[GGA-PBE] VTiCa2O6 (P4/mmm, #123) (remark: doubtful): magnetic moment = 0.1 μB per atom